Relaxed structures from a DFT study of Al(CH3)3 adsorbed on Al/Rh-terminated RhAl(110) precovered with 5.9 Cl per nm²

They can include metastable forms and reference structures, such as a clean host or a free molecule. Learned potentials proposed many of the starting structures, and made any amorphous part.

A slab (Al33C3Cl6H9Rh32), relaxed in rev-vdW-DF2 with the first 32 atoms held:
83
Lattice="10.3569 0 0 -3.4523 9.7646 0 0 0 25" pbc="T T F"
Rh 0.863 1.221 6
Al 3.452 1.221 6
Rh 6.042 1.221 6
Al 8.631 1.221 6
Al 0 3.662 6
Rh 2.589 3.662 6
Al 5.178 3.662 6
Rh 7.768 3.662 6
Rh -0.863 6.103 6
Al 1.726 6.103 6
Rh 4.315 6.103 6
Al 6.905 6.103 6
Al -1.726 8.544 6
Rh 0.863 8.544 6
Al 3.452 8.544 6
Rh 6.042 8.544 6
Al 0 0 8.114
Rh 2.589 0 8.114
Al 5.178 0 8.114
Rh 7.768 0 8.114
Rh -0.863 2.441 8.114
Al 1.726 2.441 8.114
Rh 4.315 2.441 8.114
Al 6.905 2.441 8.114
Al -1.726 4.882 8.114
Rh 0.863 4.882 8.114
Al 3.452 4.882 8.114
Rh 6.042 4.882 8.114
Rh -2.589 7.324 8.114
Al 0 7.324 8.114
Rh 2.589 7.324 8.114
Al 5.179 7.324 8.114
Rh 0.858 1.221 10.21
Al 3.452 1.207 10.223
Rh 6.06 1.2 10.242
Al 5.173 3.648 10.223
Al 0.002 3.665 10.181
Rh 2.607 3.652 10.179
Rh 7.76 3.659 10.19
Rh -0.871 6.117 10.178
Al 1.737 6.12 10.2
Rh 4.298 6.117 10.23
Al 6.887 6.102 10.211
Al -1.743 8.549 10.2
Rh 0.873 8.553 10.207
Rh 5.997 8.566 10.23
Al 8.621 1.223 10.259
Al 3.451 8.55 10.318
Rh 0.835 4.929 12.107
Rh -0.881 2.542 12.185
Rh 4.203 2.452 12.221
Rh 5.953 4.916 12.197
Rh 7.686 7.35 12.157
Rh -0.883 9.701 12.198
Rh 2.501 7.373 12.344
Al 10.297 0.032 12.44
Al 1.72 2.459 12.413
Al 6.905 2.48 12.432
Al 3.451 4.852 12.431
Al 8.599 4.918 12.384
Al -0.048 7.325 12.412
Al 5.16 0.015 12.518
Rh 7.757 0.077 12.471
Al 5.187 7.326 12.611
Cl 0.538 3.044 14.319
Cl -1.317 6.391 14.299
Cl 4.551 1.251 14.403
Cl 6.764 3.823 14.355
Cl 2.585 5.737 14.388
Cl -2.267 9.65 14.377
Al 3.679 8.411 14.543
C 8.082 0.615 14.649
H 8.861 1.38 14.563
H 5.439 6.131 14.789
C 5.352 7.216 14.942
H 6.359 7.659 14.938
H 7.216 1.092 15.126
H 5.106 9.684 15.379
H 1.389 8.306 15.767
H 5 7.286 15.993
C 2.433 8.479 16.069
H 2.47 9.447 16.59
H 2.694 7.692 16.795

A slab (Al33C3Cl6H9Rh32), relaxed in rev-vdW-DF2 with the first 32 atoms held:
83
Lattice="10.3569 0 0 -3.4523 9.7646 0 0 0 25" pbc="T T F"
Rh 0.863 1.221 6
Al 3.452 1.221 6
Rh 6.042 1.221 6
Al 8.631 1.221 6
Al 0 3.662 6
Rh 2.589 3.662 6
Al 5.178 3.662 6
Rh 7.768 3.662 6
Rh -0.863 6.103 6
Al 1.726 6.103 6
Rh 4.315 6.103 6
Al 6.905 6.103 6
Al -1.726 8.544 6
Rh 0.863 8.544 6
Al 3.452 8.544 6
Rh 6.042 8.544 6
Al 0 0 8.114
Rh 2.589 0 8.114
Al 5.178 0 8.114
Rh 7.768 0 8.114
Rh -0.863 2.441 8.114
Al 1.726 2.441 8.114
Rh 4.315 2.441 8.114
Al 6.905 2.441 8.114
Al -1.726 4.882 8.114
Rh 0.863 4.882 8.114
Al 3.452 4.882 8.114
Rh 6.042 4.882 8.114
Rh -2.589 7.324 8.114
Al 0 7.324 8.114
Rh 2.589 7.324 8.114
Al 5.179 7.324 8.114
Rh 0.851 1.223 10.192
Al 3.455 1.219 10.193
Rh 6.062 1.197 10.238
Al 8.621 1.211 10.238
Al -0.01 3.67 10.181
Rh 2.594 3.668 10.177
Al 5.169 3.655 10.22
Rh 7.743 3.679 10.186
Rh -0.864 6.115 10.209
Al 1.743 6.098 10.232
Rh 4.31 6.111 10.23
Al 6.888 6.127 10.238
Al -1.732 8.545 10.193
Rh 0.898 8.524 10.207
Rh 6.009 8.555 10.232
Al 3.463 8.539 10.313
Rh 9.47 2.48 12.139
Rh -0.835 9.738 12.12
Rh 4.206 2.446 12.199
Rh 0.86 4.824 12.174
Rh 5.961 4.908 12.215
Rh -2.604 7.412 12.22
Rh 2.558 7.346 12.349
Al -0.01 0.05 12.441
Al 1.696 2.408 12.411
Al 6.882 2.474 12.424
Al 8.555 4.936 12.362
Al 0.028 7.316 12.44
Rh 7.778 0.075 12.465
Al 3.45 4.838 12.462
Al 1.752 9.751 12.48
Al 5.253 7.338 12.626
Cl -0.633 4.235 14.24
Cl 1.092 1.042 14.385
Cl 4.478 1.101 14.357
Cl 6.492 3.744 14.376
Cl -1.196 7.472 14.38
H 8.742 1.514 14.538
Cl 2.707 5.723 14.46
C 8.024 0.691 14.627
Al 3.726 8.421 14.562
H 5.722 6.288 14.742
C 5.449 7.325 14.989
H 7.122 1.104 15.098
H 6.377 7.912 15.063
H 8.547 0.038 15.364
H 1.453 8.261 15.815
H 5.047 7.22 16.017
C 2.493 8.48 16.098
H 2.501 9.459 16.6
H 2.796 7.719 16.836

A slab (Al33C3Cl6H9Rh32), relaxed in rev-vdW-DF2 with the first 32 atoms held:
83
Lattice="10.3569 0 0 -3.4523 9.7646 0 0 0 25" pbc="T T F"
Rh 0.863 1.221 6
Al 3.452 1.221 6
Rh 6.042 1.221 6
Al 8.631 1.221 6
Al 0 3.662 6
Rh 2.589 3.662 6
Al 5.178 3.662 6
Rh 7.768 3.662 6
Rh -0.863 6.103 6
Al 1.726 6.103 6
Rh 4.315 6.103 6
Al 6.905 6.103 6
Al -1.726 8.544 6
Rh 0.863 8.544 6
Al 3.452 8.544 6
Rh 6.042 8.544 6
Al 0 0 8.114
Rh 2.589 0 8.114
Al 5.178 0 8.114
Rh 7.768 0 8.114
Rh -0.863 2.441 8.114
Al 1.726 2.441 8.114
Rh 4.315 2.441 8.114
Al 6.905 2.441 8.114
Al -1.726 4.882 8.114
Rh 0.863 4.882 8.114
Al 3.452 4.882 8.114
Rh 6.042 4.882 8.114
Rh -2.589 7.324 8.114
Al 0 7.324 8.114
Rh 2.589 7.324 8.114
Al 5.179 7.324 8.114
Rh 0.858 1.229 10.23
Al 3.436 1.243 10.239
Rh 6.041 1.232 10.209
Al 8.648 1.215 10.232
Rh 7.803 3.642 10.207
Rh 2.557 3.672 10.232
Al 5.173 3.662 10.192
Rh -0.842 6.079 10.237
Al 1.717 6.093 10.238
Rh 4.304 6.105 10.192
Al 6.907 6.101 10.193
Al -1.735 8.537 10.22
Rh 6.047 8.55 10.177
Rh 0.839 8.56 10.186
Al 3.443 8.552 10.181
Al 0.011 3.657 10.314
Rh 6.07 4.854 12.12
Rh 2.565 7.362 12.139
Rh 2.51 0.025 12.215
Rh 4.302 2.529 12.22
Rh 7.659 7.328 12.199
Rh 4.312 9.705 12.174
Rh 9.462 2.463 12.348
Al 5.102 0.054 12.363
Al 6.932 2.432 12.44
Al 3.443 4.931 12.437
Al 5.148 7.29 12.412
Al -0.023 7.356 12.423
Al -1.701 4.869 12.479
Rh 0.873 4.957 12.465
Al 6.903 9.719 12.462
Al 1.801 2.455 12.623
Cl 2.82 9.12 14.241
Cl 5.708 2.592 14.38
Cl 4.544 5.931 14.384
Cl 7.93 5.985 14.357
Cl -0.41 8.624 14.377
Cl 9.611 0.841 14.459
H 1.838 6.393 14.537
Al 0.276 3.536 14.561
C 1.121 5.569 14.627
H 2.251 1.394 14.751
C 1.995 2.437 14.991
H 2.931 3.012 15.058
H 0.218 5.982 15.097
H 1.643 4.918 15.366
H 8.358 3.384 15.808
H 1.595 2.347 16.022
C -0.959 3.598 16.095
H -0.948 4.576 16.598
H -0.661 2.834 16.831

A slab (Al33C3Cl6H9Rh32), relaxed in rev-vdW-DF2 with the first 32 atoms held:
83
Lattice="10.3569 0 0 -3.4523 9.7646 0 0 0 25" pbc="T T F"
Rh 0.863 1.221 6
Al 3.452 1.221 6
Rh 6.042 1.221 6
Al 8.631 1.221 6
Al 0 3.662 6
Rh 2.589 3.662 6
Al 5.178 3.662 6
Rh 7.768 3.662 6
Rh -0.863 6.103 6
Al 1.726 6.103 6
Rh 4.315 6.103 6
Al 6.905 6.103 6
Al -1.726 8.544 6
Rh 0.863 8.544 6
Al 3.452 8.544 6
Rh 6.042 8.544 6
Al 0 0 8.114
Rh 2.589 0 8.114
Al 5.178 0 8.114
Rh 7.768 0 8.114
Rh -0.863 2.441 8.114
Al 1.726 2.441 8.114
Rh 4.315 2.441 8.114
Al 6.905 2.441 8.114
Al -1.726 4.882 8.114
Rh 0.863 4.882 8.114
Al 3.452 4.882 8.114
Rh 6.042 4.882 8.114
Rh -2.589 7.324 8.114
Al 0 7.324 8.114
Rh 2.589 7.324 8.114
Al 5.179 7.324 8.114
Rh 0.876 1.202 10.208
Al 3.466 1.222 10.235
Rh 6.049 1.201 10.217
Rh 7.786 3.645 10.194
Al 0.01 3.659 10.21
Rh 2.579 3.666 10.211
Al 5.173 3.663 10.203
Rh -0.878 6.113 10.188
Al 1.722 6.103 10.195
Rh 4.323 6.098 10.195
Al 6.909 6.12 10.219
Rh 0.869 8.535 10.198
Al -1.728 8.561 10.216
Al 3.466 8.556 10.247
Al 8.624 1.215 10.262
Rh 5.991 8.569 10.252
Rh 2.596 0.056 12.213
Rh -0.864 2.491 12.21
Rh 4.386 2.469 12.208
Rh 0.911 4.896 12.179
Rh 6.011 4.918 12.16
Rh -2.522 7.332 12.192
Rh 2.625 7.355 12.208
Al 10.292 0.025 12.427
Al 6.929 2.46 12.404
Al -1.731 4.907 12.421
Al 0.018 7.333 12.43
Rh 7.726 0.026 12.468
Al 1.742 2.457 12.468
Al 3.435 4.929 12.484
Al 1.741 9.754 12.46
Al 5.214 7.278 12.6
Cl 7.281 4.112 14.331
Cl -2.693 8.808 14.332
Cl 3.983 0.213 14.403
Cl 0.486 2.468 14.415
Cl 3.762 3.713 14.413
Cl 0.163 6.065 14.371
H 6.198 6.539 14.519
Al 3.604 8.175 14.463
H 8.477 1.336 14.646
C 7.802 0.474 14.679
C 5.239 6.944 14.873
H 6.868 0.81 15.158
H 4.67 6.073 15.232
H 4.899 9.574 15.382
H 5.54 7.554 15.744
C 2.607 7.869 16.131
H 2.395 6.794 16.233
H 1.66 8.412 16.219
H 3.259 8.162 16.972

A slab (Al33C3Cl6H9Rh32), relaxed in rev-vdW-DF2 with the first 32 atoms held:
83
Lattice="10.3569 0 0 -3.4523 9.7646 0 0 0 25" pbc="T T F"
Rh 0.863 1.221 6
Al 3.452 1.221 6
Rh 6.042 1.221 6
Al 8.631 1.221 6
Al 0 3.662 6
Rh 2.589 3.662 6
Al 5.178 3.662 6
Rh 7.768 3.662 6
Rh -0.863 6.103 6
Al 1.726 6.103 6
Rh 4.315 6.103 6
Al 6.905 6.103 6
Al -1.726 8.544 6
Rh 0.863 8.544 6
Al 3.452 8.544 6
Rh 6.042 8.544 6
Al 0 0 8.114
Rh 2.589 0 8.114
Al 5.178 0 8.114
Rh 7.768 0 8.114
Rh -0.863 2.441 8.114
Al 1.726 2.441 8.114
Rh 4.315 2.441 8.114
Al 6.905 2.441 8.114
Al -1.726 4.882 8.114
Rh 0.863 4.882 8.114
Al 3.452 4.882 8.114
Rh 6.042 4.882 8.114
Rh -2.589 7.324 8.114
Al 0 7.324 8.114
Rh 2.589 7.324 8.114
Al 5.179 7.324 8.114
Rh 0.866 1.219 10.198
Al 3.455 1.215 10.201
Rh 6.042 1.22 10.2
Al 8.631 1.22 10.198
Al 5.181 3.642 10.232
Al -0.012 3.681 10.239
Rh 2.58 3.671 10.205
Rh 7.765 3.658 10.191
Rh -0.867 6.117 10.197
Al 1.718 6.12 10.218
Rh 4.325 6.101 10.198
Al 6.898 6.098 10.22
Rh 0.854 8.545 10.213
Rh 6.043 8.541 10.215
Al -1.703 8.526 10.264
Al 3.439 8.557 10.259
Rh 2.665 0.023 12.22
Rh 7.773 0.081 12.224
Rh 4.298 2.375 12.195
Rh 9.417 2.443 12.208
Rh 5.972 4.891 12.211
Rh 0.836 4.981 12.242
Rh 7.766 7.231 12.245
Rh 2.555 7.328 12.22
Al 1.614 2.519 12.335
Al -3.364 9.716 12.341
Al -1.688 4.852 12.358
Al 3.486 4.86 12.38
Al 6.864 2.465 12.472
Al 5.11 7.364 12.458
Al 1.802 9.736 12.599
Al -0.085 7.356 12.791
Cl 9.444 0.848 14.235
Cl 2.607 1.714 14.246
Cl 6.54 3.659 14.419
Cl 2.357 5.219 14.35
Cl 6.395 7.291 14.397
C -0.051 7.535 14.858
H -0.431 8.564 14.949
H 1.031 7.356 14.966
Cl 5.624 0.158 15.103
H -0.667 6.795 15.381
Al 1.003 8.638 16.609
H 3.028 7.037 16.748
H 2.416 0.461 16.865
C 2.265 7.407 17.451
C -0.365 9.676 17.54
H 1.755 6.531 17.881
H 3.554 0.649 18.212
H -0.987 9.016 18.165
H 2.795 7.911 18.276

A slab (Al33C3Cl6H9Rh32), relaxed in rev-vdW-DF2 with the first 32 atoms held:
83
Lattice="10.3569 0 0 -3.4523 9.7646 0 0 0 25" pbc="T T F"
Rh 0.863 1.221 6
Al 3.452 1.221 6
Rh 6.042 1.221 6
Al 8.631 1.221 6
Al 0 3.662 6
Rh 2.589 3.662 6
Al 5.178 3.662 6
Rh 7.768 3.662 6
Rh -0.863 6.103 6
Al 1.726 6.103 6
Rh 4.315 6.103 6
Al 6.905 6.103 6
Al -1.726 8.544 6
Rh 0.863 8.544 6
Al 3.452 8.544 6
Rh 6.042 8.544 6
Al 0 0 8.114
Rh 2.589 0 8.114
Al 5.178 0 8.114
Rh 7.768 0 8.114
Rh -0.863 2.441 8.114
Al 1.726 2.441 8.114
Rh 4.315 2.441 8.114
Al 6.905 2.441 8.114
Al -1.726 4.882 8.114
Rh 0.863 4.882 8.114
Al 3.452 4.882 8.114
Rh 6.042 4.882 8.114
Rh -2.589 7.324 8.114
Al 0 7.324 8.114
Rh 2.589 7.324 8.114
Al 5.179 7.324 8.114
Rh 0.848 1.22 10.2
Al 3.444 1.233 10.214
Rh 6.05 1.211 10.199
Al 8.639 1.211 10.242
Al -0.011 3.665 10.215
Rh 2.584 3.653 10.19
Al 5.184 3.662 10.2
Rh 7.767 3.666 10.216
Rh -0.881 6.114 10.222
Al 1.742 6.093 10.195
Rh 4.338 6.102 10.203
Al -1.73 8.546 10.245
Al 3.464 8.541 10.206
Rh 6.054 8.529 10.236
Rh 0.848 8.554 10.184
Al 6.9 6.123 10.291
Rh 2.588 7.332 12.145
Rh 2.644 0.019 12.212
Rh -0.792 2.43 12.238
Rh 4.323 2.472 12.166
Rh 0.844 4.926 12.175
Rh 5.964 4.875 12.234
Rh 4.334 9.692 12.234
Al 5.169 0.012 12.402
Al 10.318 0.016 12.428
Al 6.96 2.394 12.361
Al 1.71 2.458 12.42
Al 3.43 4.877 12.409
Al 8.579 4.903 12.423
Al 0.053 7.328 12.367
Rh -2.61 7.394 12.386
Al 5.189 7.275 12.728
Cl 5.92 3.306 14.246
Cl 2.543 1.508 14.338
Cl 6.333 0.003 14.384
Cl -1.184 3.761 14.351
Cl 2.194 4.962 14.37
Cl -0.927 7.472 14.429
H 3.653 7.226 14.457
C 4.685 7.068 14.823
H 10.002 0.648 14.868
Al 6.745 7.679 14.986
H 4.747 6.02 15.147
C 6.753 9.578 15.561
H 4.672 7.721 15.717
H 7.297 5.302 15.903
H 0.804 0.04 16.056
C 7.207 6.313 16.327
H 5.955 9.636 16.325
H -2.207 6.54 16.847
H 6.407 6.279 17.086

A slab (Al33C3Cl6H9Rh32), relaxed in rev-vdW-DF2 with the first 32 atoms held:
83
Lattice="10.3569 0 0 -3.4523 9.7646 0 0 0 25" pbc="T T F"
Rh 0.863 1.221 6
Al 3.452 1.221 6
Rh 6.042 1.221 6
Al 8.631 1.221 6
Al 0 3.662 6
Rh 2.589 3.662 6
Al 5.178 3.662 6
Rh 7.768 3.662 6
Rh -0.863 6.103 6
Al 1.726 6.103 6
Rh 4.315 6.103 6
Al 6.905 6.103 6
Al -1.726 8.544 6
Rh 0.863 8.544 6
Al 3.452 8.544 6
Rh 6.042 8.544 6
Al 0 0 8.114
Rh 2.589 0 8.114
Al 5.178 0 8.114
Rh 7.768 0 8.114
Rh -0.863 2.441 8.114
Al 1.726 2.441 8.114
Rh 4.315 2.441 8.114
Al 6.905 2.441 8.114
Al -1.726 4.882 8.114
Rh 0.863 4.882 8.114
Al 3.452 4.882 8.114
Rh 6.042 4.882 8.114
Rh -2.589 7.324 8.114
Al 0 7.324 8.114
Rh 2.589 7.324 8.114
Al 5.179 7.324 8.114
Rh 0.846 1.22 10.2
Al 3.444 1.233 10.212
Rh 6.049 1.212 10.197
Al 8.637 1.213 10.24
Al -0.012 3.665 10.214
Rh 2.584 3.653 10.19
Al 5.183 3.661 10.199
Rh 7.766 3.667 10.215
Rh -0.88 6.114 10.222
Al 1.741 6.092 10.193
Rh 4.339 6.103 10.203
Al -1.73 8.547 10.243
Al 3.462 8.543 10.204
Rh 6.053 8.529 10.238
Rh 0.848 8.554 10.181
Al 6.902 6.123 10.288
Rh 2.584 7.334 12.142
Rh 2.645 0.016 12.211
Rh -0.794 2.432 12.236
Rh 4.324 2.463 12.163
Rh 0.844 4.926 12.174
Rh 5.965 4.873 12.231
Rh 4.331 9.699 12.229
Al 5.171 0.008 12.408
Al 10.317 0.016 12.436
Al 6.953 2.396 12.369
Al 1.707 2.458 12.413
Al 3.432 4.874 12.405
Al 8.58 4.902 12.422
Al 0.055 7.33 12.366
Rh -2.608 7.394 12.38
Al 5.186 7.277 12.69
Cl 2.571 1.517 14.327
Cl 5.93 3.339 14.252
Cl 6.352 0.049 14.386
Cl -1.175 3.759 14.351
Cl 2.198 4.951 14.365
H 3.632 7.262 14.421
Cl -0.93 7.467 14.426
H -0.245 0.715 14.787
C 4.664 7.097 14.787
Al 6.725 7.713 14.934
H 4.723 6.049 15.113
C 6.739 9.625 15.481
H 4.655 7.749 15.682
H 7.322 5.366 15.889
H 0.755 0.024 16.063
H 5.874 9.741 16.162
C 7.183 6.375 16.305
H -2.256 6.635 16.853
H 6.361 6.313 17.038

A slab (Al32Cl6Rh32), relaxed in rev-vdW-DF2 with the first 32 atoms held:
70
Lattice="10.3569 0 0 -3.4523 9.7646 0 0 0 25" pbc="T T F"
Rh 0.863 1.221 6
Al 3.452 1.221 6
Rh 6.042 1.221 6
Al 8.631 1.221 6
Al 0 3.662 6
Rh 2.589 3.662 6
Al 5.178 3.662 6
Rh 7.768 3.662 6
Rh -0.863 6.103 6
Al 1.726 6.103 6
Rh 4.315 6.103 6
Al 6.905 6.103 6
Al -1.726 8.544 6
Rh 0.863 8.544 6
Al 3.452 8.544 6
Rh 6.042 8.544 6
Al 0 0 8.114
Rh 2.589 0 8.114
Al 5.178 0 8.114
Rh 7.768 0 8.114
Rh -0.863 2.441 8.114
Al 1.726 2.441 8.114
Rh 4.315 2.441 8.114
Al 6.905 2.441 8.114
Al -1.726 4.882 8.114
Rh 0.863 4.882 8.114
Al 3.452 4.882 8.114
Rh 6.042 4.882 8.114
Rh -2.589 7.324 8.114
Al 0 7.324 8.114
Rh 2.589 7.324 8.114
Al 5.179 7.324 8.114
Rh 0.859 1.222 10.218
Al 3.452 1.213 10.24
Rh 6.031 1.229 10.239
Al 8.629 1.231 10.24
Al -0.001 3.66 10.188
Rh 2.607 3.654 10.189
Al 5.172 3.656 10.241
Rh 7.76 3.656 10.203
Rh -0.882 6.122 10.2
Al 1.721 6.114 10.22
Rh 4.299 6.105 10.207
Al 6.887 6.097 10.222
Al -1.741 8.55 10.218
Rh 0.866 8.561 10.205
Al 3.441 8.553 10.236
Rh 6.04 8.552 10.187
Rh 0.818 4.895 12.144
Rh 7.759 0.011 12.231
Rh -0.878 2.541 12.222
Rh 4.213 2.474 12.249
Rh 5.938 4.931 12.218
Rh 7.647 7.371 12.204
Rh -0.885 9.699 12.218
Rh 2.474 7.373 12.266
Al 1.744 2.443 12.41
Al 8.573 4.92 12.389
Al -0.039 7.317 12.435
Al 5.118 7.346 12.371
Al 10.276 0.069 12.493
Al 6.943 2.455 12.485
Al 3.42 4.897 12.505
Al 1.721 9.758 12.533
Cl 0.577 3.236 14.268
Cl -1.41 6.44 14.274
Cl 4.739 1.177 14.431
Cl 6.752 3.853 14.354
Cl 3.151 6.236 14.413
Cl -2.257 9.754 14.397
